Calculated properties

MgZnSe2 (space group P-4m2), In substituting for Mg, 1 in 8 by DFT-PBE => substitution energy 2.41 eV